DFT results

Crystal, Space group, Functional, Mean distance from the Bi site to its 5 nearest neighbours [Å]
BiTe₂, "C2/m, No. 12", r2SCAN meta-GGA, 3.123